First-principles data

formula	system	theory	remark	result
α-cristobalite SiO2(101) with a single-silanol density of 4.9 nm⁻²	band of the torsion of NH2 bonded to Hf (mixed with the motion of the slab's own bonds; one mode per cell) at the reacting site after the step O-HfCl3* + NH3 → O-HfCl2(NH2)* + HCl (earlier: HfCl4 binds at O-H and loses Cl as HCl), 1.6 nm² cell	GGA-PBEsol	not checked against measurements; the product may have lower forms; less sure, as it couples to atoms that were held; rough, from few k-points	IR intensity per cell summed over both in-plane directions 14 km/mol
amorphous form of InGaZnO4	In atom (neighbours O at 2.11, 2.11, 2.14, 2.17 and 2.20 Å; nearest metal Ga at 3.07 Å; 4.45 Å from the defect) at an O vacancy (charge +1; the missing O was bonded to 1 In, 1 Ga and 1 Zn; nearest metals Zn at 1.9 Å, Ga at 2.0 Å, In at 2.6 Å, Ga at 2.6 Å and In at 2.9 Å)	LAK on r2SCAN geometries	a learned potential made the glass; it may ionize in a larger cell; this form is never the stable one in HSE06	site-projected s spin magnetisation (PAW sphere) 0.003 electrons; atomic p spin population (PAW sphere) 0.002 electrons; d-orbital spin population in the atom's PAW sphere 0.001 electrons